Computed values

| Crystal | System | Functional | Remark | Weight of the assigned motion in the band [%] |
|---|---|---|---|---|
| α-cristobalite SiO2(101) with 4.9 single silanols per nm² | band of the skeletal bend at C bonded to three C and N (mixed with the C-C stretch of CH3 bonded to C; rock of CH3 bonded to C; the highest in wavenumber of 3 such; 5 modes per cell) at the reacting site after the step O-H* + Mo(NtBu)2(NMe2)2 → O-Mo(NtBu)2(NMe2)* + HNMe2, 1.6 nm² cell | r2SCAN+rVV10 | the product may have lower forms | 53 |